| Compound | System | Theory | Remark | E_B(Ti 2p3/2) − E_B(substrate Ti 2p3/2) [eV] |
|---|---|---|---|---|
| clean TiN(100) surface | surface Ti atom (bonded to 5 N, and to F of the adsorbate; 0.1 Å above the adsorbate-free surface's top heavy atom) beside reacted hexafluorobutadiene (split into C4F5 (on Ti) and F (on Ti)), adsorption density 0.86 nm⁻² | RPBE ΔSCF on r2SCAN+rVV10 geometries | its lab check passed, but had no case like this; other products may be lower | 0.82 |